compound	symmetry	system	theory	remark	result
baddeleyite (ZrO₂)	-	hafnium replacing zirconium (Hf_{Zr}), charge 0, atom: Zr with 7 O at 2.05 to 2.28 Å, 3.9 Å from the defect	HSE06 ΔSCF on r2SCAN geometries	such values missed their lab check, which had only other elements	Zr 3d BE shift vs. pristine crystal -0.01 eV
HfZrO₄	Pc	copper replacing hafnium (Cu_{Hf}), polar orthorhombic phase, Hf and Zr in alternate (001) planes, charge -3, atom: Zr with 7 O at 2.06 to 2.28 Å, 3.2 Å from the defect	HSE06 ΔSCF on r2SCAN geometries	such values missed their lab check, which had only other elements	Zr 3d BE shift vs. pristine crystal -0.74 eV
zircon-type ZrSiO₄	-	zirconium vacancy defect (Vac_{Zr}), charge -2, atom: Zr with 7 O at 1.96 to 2.24 Å, 3.6 Å from the defect	r2SCAN ΔSCF	such values missed their lab check, which had only other elements	Zr 3d BE shift vs. pristine crystal -0.69 eV; initial-state term of ΔEB(Zr 3d) (defective minus perfect crystal) -0.77 eV; core-hole screening component of the zirconium 3d XPS chemical shift vs. the defect-free crystal 0.08 eV
orthorhombic Hf0.5Zr0.5O2(100) on amorphous SiO2	-	Zr atom (bonded to 6 O at 2.01 to 2.53 Å; 2.0 Å from the defect's centre; 3.7 Å into the orthorhombic Hf0.5Zr0.5O2 from the interface) at an O vacancy (charge 0; 3.0 Å into the orthorhombic Hf0.5Zr0.5O2 from the interface) in a stack	r2SCAN ΔSCF on HSE06 geometries	atoms' shifts narrowly missed their lab check; one small model of the interface; the alloy is an ordered stand-in	Zr 3d chemical shift relative to the same atom in the absence of the defect -1.16 eV